First-principles data

- In3P2As (Pmn21): r2SCAN+D4+SOC hole mass (harmonic mean over directions) 0.118 m_e
- La2PbI2 (P-3m1, No. 164), free-standing 2D crystal, 1 layer: r2SCAN+D3(BJ) hole mass (harmonic mean over directions) 0.555 m_e